Crystal & Space group & System & Method & Remark & Result & measured \\
\hline
C$_2$NbTa & P-6m2 & (11-20) slab, thickness t = 9.1 Å & PW91 & doubtful: it includes the strain energy of another functional's geometry & surface energy 2.47 J/m2 & - \\
PbSnTe2 & R-3m & (11-20) surface, 4.5 Å film & PET-OMat-S (machine-learned potential) & - & surface energy 0.14 J/m2 & - \\
Cd$_4$OS$_3$ & P-43m & - & r2SCAN meta-GGA & doubtful: it includes the strain energy of another functional's geometry & energy of formation -0.84 eV/atom & - \\
Se$_4$SnV & P2/m & two-dimensional (2D) nanosheet, number of layers: 1 & PBE+D3(BJ) & doubtful & largest spin moment on one atom 1.059 μB & - \\
RbFeS2 & C2/c & (001) surface, 4.8 Å film & r2SCAN meta-GGA & doubtful: it includes the strain energy of another functional's geometry & surface energy 0.44 J/m2 & - \\
Br$_2$CrI & - & two-dimensional (2D) nanosheet & r2SCAN meta-GGA & - & largest spin moment on one atom 2.849 μB & - \\
KAlF4 & I-4m2 & - & HSE06@PBE & - & calculated widest gap near the Fermi level 8.636 eV; calculated gap between filled and empty levels 8.636 eV & - \\
lead bromide (PbBr$_2$) & P-3m1 & - & DFT-LDA & - & calculated band gap 2.20 eV & PbBr2 (Pnma): band gap 4.23 eV (from exciton spectrum) \\
Ge$_2$HfSi$_6$Ti$_2$Zr & C2 & - & LAK & doubtful: it includes the strain energy of another functional's geometry & energy of formation -0.33 eV/atom & - \\
B1 zirconium nitride & - & Hf$_\text{Zr}$ center, 1 out of 16 & r²SCAN+SOC & - & density of states within about 0.4 eV of the Fermi level 0.309 states/eV per atom & - \\
Mn$_2$Na$_{14}$O$_9$ & P-3 & H$_\text{O}$ center (site 3 of 3), 1 out of 9 & r2SCAN meta-GGA & doubtful: it includes the strain energy of another functional's geometry & substitution energy 4.95 eV & - \\
CdMnS$_2$ & Pmn2$_1$ & (100) slab, thickness t = 8.2 Å & DFT (PBE) & - & mean distance to the nearest neighbour 2.400 Å; distance between the film's outermost nuclei 6.595 Å; shortest distance between two atoms 2.332 Å & - \\
N$_3$NbZr$_2$ & Immm & (010) slab, thickness t = 4.5 Å & DFT (PBE) & - & surface energy 1.31 J/m2 & - \\
Fe$_3$MnNi$_{12}$ & P4/mmm & - & r2SCAN meta-GGA & - & density of states within about 0.4 eV of the Fermi level 0.528 states/eV per atom; spin polarisation near the Fermi level -45.33 %; largest spin moment on one atom 3.521 μB & - \\
ReMoO6 & P4mm & Ta substituting for Mo, 1 in 4 & PET-MAD-S 1.6 (machine-learned potential) & - & substitution energy -2.84 eV & - \\
CsK & Pm-3m & - & DFT-LDA & - & density of states within about 0.4 eV of the Fermi level 0.979 states/eV per atom & - \\
WPb2 & P6222 & - & DFT (PBE) & - & lattice constant a 5.572 Å; lattice constant c 7.632 Å; density 14.52 g/cm³; mean distance to the nearest neighbour 2.996 Å; shortest distance between two atoms 2.996 Å & - \\
As$_2$In$_3$P & Imm2 & (100) slab, thickness t = 8.5 Å & DFT (PBEsol) & - & ionization energy 5.02 eV & - \\
orthorhombic iridium monosilicide & - & (001) slab, thickness t = 12.5 Å & rVV10 & - & density of states within about 0.2 eV of the Fermi level 0.467 states/eV per atom & - \\
MoPO5 & P4/n & neutral Mo vacancy, 28-atom cell & HSE06 hybrid DFT & - & calculated gap between filled and empty levels 1.994 eV; net spin moment of the cell 2 μB; largest spin moment on one atom 1.523 μB & - \\
CGeSi$_2$ & R3m & Si$_\text{C}^{0}$ center (next to 3 Ge and 1 Si), 32-site supercell & GFN1-xTB (tight binding) & - & density of states within about 0.4 eV of the Fermi level 0.172 states/eV per atom & - \\
AuCuNi$_4$Sn$_2$ & R-3m & Au$_\text{Ni}^{0}$ center (next to 1 Au, 3 Cu, 6 Ni and 4 Sn), 32-atom cell, chemical potentials of the pure elements & DFT (PBEsol) & - & defect formation energy 0.73 eV & - \\
Cd$_2$HfO$_6$Sn & Cm & - & PW91 & doubtful: it includes the strain energy of another functional's geometry & energy of mixing from CdSnO3 and CdHfO3 in the C2/m structure 6.102 meV/atom & - \\
Si2GeN4 & P1 & neutral Si vacancy (site 8 of 8), 28-atom cell & WC & - & net spin moment of the cell 4 μB; largest spin moment on one atom 0.812 μB & - \\
AlGa3P4 & P-43m & - & GW (G0W0@PBE) & - & calculated band gap 2.06 eV & - \\
HfTi$_3$ & - & (0001)-oriented slab, with a thickness of about 9 Å & DFT (PBEsol) & - & lattice constant a 5.959 Å; mean distance to the nearest neighbour 2.751 Å; height between the outermost atoms 6.876 Å & - \\
Ir$_6$Ru & C2/m & V$_\text{Ir}^{0}$ center (next to 11 Ir and 1 Ru), supercell size: 28 atoms, chemical potential limit: Ru-rich & SevenNet-l3i5 (machine-learned potential) & - & defect formation energy 1.16 eV & - \\
Co$_2$FeNi$_4$ & R-3m & (11-20) slab, thickness t = 6.1 Å & MACE-MPA-0 (machine-learned potential) & - & surface energy 2.58 J/m2 & - \\
HfS$_8$Sn$_2$Zr & Pm & two-dimensional (2D) nanosheet, number of layers: 1 & MS2 & - & ionization energy 6.91 eV & - \\
In3Ga3As5Sb & Cm & P substituting for As (site 2 of 5), 1 in 15 & DFT (PBE) & - & calculated gap between filled and empty levels 0.000 eV & - \\
anatase-type zirconia & - & Ti$_\text{Zr}$ center, 1 out of 10 & DFT (PBEsol) & - & lattice constant a 3.975 Å; lattice constant c 10.56 Å; mean distance from the doped site to its 6 nearest neighbours 1.981 Å; change in volume per atom -2.080 % & - \\
NaSnP & P63mc & (11-20) surface, 3.9 Å film & r2SCAN meta-GGA & - & surface energy 0.53 J/m2 & - \\